{"compound": "B2 Be5", "space_group": "I4_1/amd", "method": "DFT-PBE", "rigidity modulus [GPa]": 153, "Young modulus [GPa]": 345}
{"compound": "Cl6 Pt2 Te1", "space_group": "P-1", "method": "hybrid DFT (HSE06)", "theoretical electronic band gap [eV]": 2.57}
{"compound": "Fe2 Ni3 O8 Zn1", "space_group": "Cm", "system": "temperature: 800", "method": "PET-OMat", "spread in axial thermal expansivity (largest minus smallest) from 300 to 800 K, by molecular dynamics with a foundation-model potential [10⁻⁶/K]": 1.4}
{"compound": "Br6 Cs2 Ni1 Pb1", "space_group": "P-6m2", "method": "DFT (r2SCAN)", "volume [Å³ per atom]": 36.5}